- trigonal Mg2Cd2Se3Te (P3m1): GGA-PBEsol hole mass (harmonic mean over directions) 0.390 m_e
- MgCdZnO3 (P21): GGA-PBEsol (remark: doubtful: it relaxed to a cell whose proportions differ from the given one's by over 8%) hole mass (harmonic mean over directions) 0.665 m_e, shear modulus (Hill average) 30.09 GPa, Young's modulus (Hill average) 83.13 GPa, Poisson's ratio (Hill average) 0.382, longitudinal speed of sound in a polycrystal 5.449 km/s
- monoclinic lutetium gallium aluminum oxide LuGaAl2O6 (Cm): GGA-PBE (remark: doubtful) hole mass (harmonic mean over directions) 3.454 m_e
- barium bismuth telluride BaBi2Te4, freestanding sheet: GGA-PBE hole mass (harmonic mean over directions) 0.539 m_e
- rhombohedral indium gallium oxide InGaO3 (R32): GGA-PBE (remark: doubtful) hole mass (harmonic mean over directions) 2.574 m_e
- wurtzite ZnSe (P6_3mc), -0.75% (0001) biaxial strain: GGA-PBEsol hole mass (harmonic mean over directions) 0.258 m_e, energy relative to the unstrained cell 1.193 meV/atom, mean in-plane stress, positive in tension -1.024 GPa; vs lab value: unstrained ZnSe (phase not stated): hole mass = 0.6 m_e (300 K, zincblende and wurtzite not distinguished)
- tetragonal rubidium sodium tantalum oxide RbNaTa2O6 (P4/mmm): GGA-PBE (remark: doubtful) hole mass (harmonic mean over directions) 1.573 m_e
- tetragonal BaCdAsF (P4/nmm), uniaxial [001] strain of +1%: GGA-PBEsol hole mass (harmonic mean over directions) 0.348 m_e, energy relative to the unstrained cell 0.232 meV/atom, uniaxial stress, positive in tension 0.435 GPa